Simulation summary

## cubic CTi (space group Fm-3m), chromium dopant on a titanium site
RPBE on r2SCAN geometries results
Cr site moment, m(Cr): 0.96 μ_B